{"compound": "As6 Cs1 Na15 Rb2", "space_group": "P31m, #157", "method": "r2SCAN meta-GGA", "strong-absorption edge at α = 10 × 10⁴ cm⁻¹ [eV]": 1.750, "reflectance R at λ = 589 nm [%]": 30.67, "refractive index at a wavelength of 589 nm": 3.154, "optical constant k at λ = 589 nm": 0.971, "refractive index at a wavelength of 193 nm": 0.774, "optical constant k at λ = 193 nm": 1.327}